Within rev-vdW-DF2, the band of the symmetric C-H stretch of CH2 bonded to two C (2 modes per cell) at the reacting site after the step O-H* + SiMe3(NC4H8) → O-SiMe2(NC4H8)* + CH4 on Q³ α-cristobalite SiO2(101) surface (4.9 SiOH nm⁻²) (simulation cell of 1.6 nm²) (remark: not checked against measurements; the product may have lower forms) is found to have an infrared intensity (per cell, field normal to the surface) of 4.1 km/mol.